Compound; Space group; System; Theory; Remark; Result
AuAg₄In intermetallic; Cmmm; (010) surface plane, thickness t = 12.5 Å; r2SCAN+D3(BJ)+SOC; doubtful; density of states within about 0.2 eV of the Fermi level 0.265 states/eV per atom
Zr₆IrSb₂ (zirconium iridium antimonide); P6̄2m; -; TM; -; density of states within about 0.4 eV of the Fermi level 0.776 states/eV per atom